Compound; Symmetry; Theory; Result
orthorhombic KNH2SO3; Pbcm; r2SCAN meta-GGA; "size of the N NMR quadrupolar coupling C_Q 4.24 MHz; frequency of the uppermost N NQR line 3.57 MHz; principal EFG component V_zz at the H site 3.31 ×10²¹ V/m²; asymmetry parameter of the electric field gradient at H 0.13; size of the H NMR quadrupolar coupling C_Q 0.229 MHz; frequency of the uppermost H NQR line 0.179 MHz"
Na3(NO3)(SO4)·H2O; P21/m; r²SCAN+rVV10; "size of the S NMR quadrupolar coupling C_Q 1.16 MHz; frequency of the uppermost S NQR line 0.666 MHz"
orthorhombic Ta2Rh5Al; Pbam; r2SCAN meta-GGA; "size of the Al NMR quadrupolar coupling C_Q 5.38 MHz; frequency of the uppermost Al NQR line 1.60 MHz"
monoclinic AgCu2TeS; P21/m; r2SCAN meta-GGA; "size of the S NMR quadrupolar coupling C_Q 2.90 MHz; frequency of the uppermost S NQR line 1.46 MHz"
CsGdO2; R-3m; r2SCAN meta-GGA; "size of the Gd NMR quadrupolar coupling C_Q 647 MHz; frequency of the uppermost Gd NQR line 324 MHz; principal EFG component V_zz at the O site 0.189 ×10²¹ V/m²; asymmetry parameter of the electric field gradient at O 0.06; size of the O NMR quadrupolar coupling C_Q 0.117 MHz; frequency of the uppermost O NQR line 0.035 MHz"
tetragonal Mn2CoB2; P4/mbm; r2SCAN meta-GGA; "size of the Co NMR quadrupolar coupling C_Q 11.1 MHz; frequency of the uppermost Co NQR line 2.38 MHz; principal EFG component V_zz at the B site -0.24 ×10²¹ V/m²; asymmetry parameter of the electric field gradient at B 0.27; size of the B NMR quadrupolar coupling C_Q 0.232 MHz; frequency of the uppermost B NQR line 0.117 MHz"
CaRuSn; P4/nmm; r2SCAN meta-GGA; "size of the Ru NMR quadrupolar coupling C_Q 63.5 MHz; frequency of the uppermost Ru NQR line 19.0 MHz; principal EFG component V_zz at the Sn site 1.12 ×10²¹ V/m²; asymmetry parameter of the electric field gradient at Sn 0.00"
LaCo2Ga3; Cmcm; r2SCAN meta-GGA; "size of the Co NMR quadrupolar coupling C_Q 22.7 MHz; frequency of the uppermost Co NQR line 4.85 MHz"
CaRu2Sb2; I4/mmm; r2SCAN meta-GGA; "size of the Ru NMR quadrupolar coupling C_Q 2.77 MHz; frequency of the uppermost Ru NQR line 0.830 MHz; principal EFG component V_zz at the Sb site 14.9 ×10²¹ V/m²; asymmetry parameter of the electric field gradient at Sb 0.00; size of the Sb NMR quadrupolar coupling C_Q 195 MHz; frequency of the uppermost Sb NQR line 58.6 MHz"
trigonal CuZnSb2; P-3m1; r2SCAN meta-GGA; "size of the Zn NMR quadrupolar coupling C_Q 5.40 MHz; frequency of the uppermost Zn NQR line 1.62 MHz; principal EFG component V_zz at the Sb site 4.53 ×10²¹ V/m²; asymmetry parameter of the electric field gradient at Sb 0.00; size of the Sb NMR quadrupolar coupling C_Q 59.5 MHz; frequency of the uppermost Sb NQR line 17.8 MHz"
Ti3In2Al; P4/mmm; r2SCAN meta-GGA; "size of the Al NMR quadrupolar coupling C_Q 8.72 MHz; frequency of the uppermost Al NQR line 2.62 MHz"
In2AlSe4; I-42m; r²SCAN+rVV10; "size of the Al NMR quadrupolar coupling C_Q 7.51 MHz; frequency of the uppermost Al NQR line 2.25 MHz; principal EFG component V_zz at the Se site 16.2 ×10²¹ V/m²; asymmetry parameter of the electric field gradient at Se 0.98"
monoclinic RbK2PuBr6; P21/c; r²SCAN+U; "size of the K NMR quadrupolar coupling C_Q 1.59 MHz; frequency of the uppermost K NQR line 0.845 MHz"
Cs2MoOS3; Pnma; r²SCAN+rVV10; "size of the O NMR quadrupolar coupling C_Q 0.091 MHz; frequency of the uppermost O NQR line 0.026 MHz"
monoclinic Tl2PbZrSe4; C2/c; r²SCAN+rVV10; "size of the Zr NMR quadrupolar coupling C_Q 2.76 MHz; frequency of the uppermost Zr NQR line 0.758 MHz"
hexagonal Sr5As3H; P63/mcm; r²SCAN+rVV10; "size of the H NMR quadrupolar coupling C_Q 0.0032 MHz; frequency of the uppermost H NQR line 0.0024 MHz"
rhombohedral SrNi6Ga12; R-3m; r2SCAN meta-GGA; "size of the Ni NMR quadrupolar coupling C_Q 3.60 MHz; frequency of the uppermost Ni NQR line 1.87 MHz"
tetragonal Li2BaBe4O6; P4/ncc; r2SCAN meta-GGA; "size of the Ba NMR quadrupolar coupling C_Q 13.2 MHz; frequency of the uppermost Ba NQR line 6.58 MHz; principal EFG component V_zz at the Be site 0.22 ×10²¹ V/m²; asymmetry parameter of the electric field gradient at Be 0.11; size of the Be NMR quadrupolar coupling C_Q 0.277 MHz; frequency of the uppermost Be NQR line 0.139 MHz"
orthorhombic LaMgCu2; Pmmn; r2SCAN meta-GGA; "size of the Mg NMR quadrupolar coupling C_Q 7.71 MHz; frequency of the uppermost Mg NQR line 2.09 MHz; principal EFG component V_zz at the Cu site 4.49 ×10²¹ V/m²; asymmetry parameter of the electric field gradient at Cu 0.24; size of the Cu NMR quadrupolar coupling C_Q 23.9 MHz; frequency of the uppermost Cu NQR line 12.1 MHz"
tetragonal CrMn2SbN; P4/mmm; r2SCAN meta-GGA; "size of the Mn NMR quadrupolar coupling C_Q 64.2 MHz; frequency of the uppermost Mn NQR line 19.1 MHz; principal EFG component V_zz at the Sb site -1.98 ×10²¹ V/m²; asymmetry parameter of the electric field gradient at Sb 0.00; size of the Sb NMR quadrupolar coupling C_Q 26.0 MHz; frequency of the uppermost Sb NQR line 7.80 MHz"
monoclinic C14H15NO3S; P21; r²SCAN+rVV10; "size of the S NMR quadrupolar coupling C_Q 5.80 MHz; frequency of the uppermost S NQR line 2.95 MHz"
orthorhombic LaIrCuIn5; Imm2; r2SCAN meta-GGA; "size of the Cu NMR quadrupolar coupling C_Q 8.14 MHz; frequency of the uppermost Cu NQR line 4.17 MHz"
Sr3AuGa3Ge2; P-62m; r2SCAN meta-GGA; "size of the Ga NMR quadrupolar coupling C_Q 17.7 MHz; frequency of the uppermost Ga NQR line 8.86 MHz; principal EFG component V_zz at the Ge site -19.2 ×10²¹ V/m²; asymmetry parameter of the electric field gradient at Ge 0.00; size of the Ge NMR quadrupolar coupling C_Q 91.1 MHz; frequency of the uppermost Ge NQR line 15.2 MHz"
monoclinic MgCu6Al2; C2/c; r2SCAN meta-GGA; "size of the Al NMR quadrupolar coupling C_Q 1.45 MHz; frequency of the uppermost Al NQR line 0.390 MHz"
monoclinic TiW4Cr; C2/m; r2SCAN meta-GGA; "size of the Cr NMR quadrupolar coupling C_Q 0.905 MHz; frequency of the uppermost Cr NQR line 0.496 MHz"
orthorhombic Sr(OH)F; Pmn21; r2SCAN meta-GGA; "size of the O NMR quadrupolar coupling C_Q 7.62 MHz; frequency of the uppermost O NQR line 2.28 MHz; principal EFG component V_zz at the H site 4.09 ×10²¹ V/m²; asymmetry parameter of the electric field gradient at H 0.02; size of the H NMR quadrupolar coupling C_Q 0.283 MHz; frequency of the uppermost H NQR line 0.214 MHz"
La2RuIn; Amm2; r2SCAN meta-GGA; "size of the In NMR quadrupolar coupling C_Q 281 MHz; frequency of the uppermost In NQR line 46.3 MHz"
rhombohedral Ba2Au6ZnGa; R-3m; r2SCAN meta-GGA; "size of the Zn NMR quadrupolar coupling C_Q 18.1 MHz; frequency of the uppermost Zn NQR line 5.44 MHz; principal EFG component V_zz at the Ga site 5.84 ×10²¹ V/m²; asymmetry parameter of the electric field gradient at Ga 0.00; size of the Ga NMR quadrupolar coupling C_Q 24.1 MHz; frequency of the uppermost Ga NQR line 12.1 MHz"
Hf2Pd2AlBi; I-42d; r2SCAN meta-GGA; "size of the Al NMR quadrupolar coupling C_Q 1.22 MHz; frequency of the uppermost Al NQR line 0.365 MHz; principal EFG component V_zz at the Bi site 4.46 ×10²¹ V/m²; asymmetry parameter of the electric field gradient at Bi 0.00; size of the Bi NMR quadrupolar coupling C_Q 45.5 MHz; frequency of the uppermost Bi NQR line 7.58 MHz"
CaNiGe2O6; P21/c; r²SCAN+U; "size of the Ni NMR quadrupolar coupling C_Q 16.7 MHz; frequency of the uppermost Ni NQR line 8.94 MHz"
rhombohedral LaPdAg2In4; R-3m; r2SCAN meta-GGA; "size of the Pd NMR quadrupolar coupling C_Q 32.8 MHz; frequency of the uppermost Pd NQR line 9.83 MHz; principal EFG component V_zz at the Ag site 1.26 ×10²¹ V/m²; asymmetry parameter of the electric field gradient at Ag 0.00"
monoclinic BaBiAs; P21/m; r²SCAN+rVV10; "size of the Bi NMR quadrupolar coupling C_Q 861 MHz; frequency of the uppermost Bi NQR line 143 MHz; principal EFG component V_zz at the As site 26.3 ×10²¹ V/m²; asymmetry parameter of the electric field gradient at As 0.47; size of the As NMR quadrupolar coupling C_Q 198 MHz; frequency of the uppermost As NQR line 102 MHz"